First-principles data

Compound; Space group; Functional; ħω_p [eV]; Fermi velocity v_F (rms) [×10⁵ m/s]; Figure of merit ρ_0λ [×10⁻¹⁶ Ω m²]; Minimum plasma frequency [eV]; Largest principal plasma frequency [eV]; ρλ along the most favorable axis [×10⁻¹⁶ Ω m²]
Nb8PdGe2Sb4; I-42m; r2SCAN meta-GGA; 2.86; 3.38; 21.9; 2.82; 2.95; 19.4